Calculated properties

compound  symmetry  method  thin-film extinction coefficient (k) at λ = 365 nm  film refractive index at 365 nm
trineptunium octoxide  Pm  r²SCAN with the gap of HSE06, with independent particles  0.31  2.64
GaGe2As  R3m  r²SCAN with the gap of HSE06, with independent particles  1.62  3.91
2H-molybdenum(IV) selenide  -  r²SCAN+rVV10 with the gap of HSE06, with independent particles  2.25  3.63
Sc4SiS2  Cmcm  r²SCAN, with independent particles  2.07  2.13
Pt13Ag3  P-6m2  r²SCAN, with independent particles  3.04  1.52
WMoSi4  P4/mmm  r²SCAN, with independent particles  2.41  4.57
WRe2N  P3m1  r²SCAN, with independent particles  2.79  4.37
MnCoSi4  C2/m  r²SCAN with the gap of HSE06, with independent particles  2.24  3.79
Li2La3Ga2Ge3O5  R-3m  r²SCAN, with independent particles  1.79  2.88
HfPdGe  F-43m  r²SCAN with the gap of HSE06, with independent particles  2.66  4.15
Y2TaIr2PtSb3  I-4m2  r²SCAN with the gap of HSE06, with independent particles  2.82  3.61
ordered Hf0.5Ti0.5TaRe2  P4/mmm  r²SCAN, with independent particles  2.81  4.03
cubic ruthenium ditelluride  -  r²SCAN with the gap of HSE06, with independent particles  2.45  4.52
Mo3ReC4  P-6m2  r²SCAN, with independent particles  2.91  3.89
half-Heusler HfPtGe  -  r²SCAN with the gap of HSE06, with independent particles  2.81  4.80
TaNb2O3  P4/mmm  r²SCAN, with independent particles  2.44  1.85
NbP2  C2/m  r²SCAN, with independent particles  2.22  4.02
Sc2Ti2O7  Fd-3m  r²SCAN with the gap of HSE06, with independent particles  0.00  2.52
Ir2WO6  P321  r²SCAN+U with the gap of HSE06, with independent particles  1.61  3.58
half-Heusler ScRhTe  -  r²SCAN with the gap of HSE06, with independent particles  2.08  3.30
FeCo4RuBe24Al4Si2  P3m1  r²SCAN with the gap of HSE06, with independent particles  2.48  4.11
Sc4MgP4S  I4/mmm  r²SCAN, with independent particles  1.76  2.98
TaAlSi  Cmcm  r²SCAN+D4, with independent particles  2.78  4.01
ErHf3Ru4  Im-3m  r²SCAN, with independent particles  2.35  3.51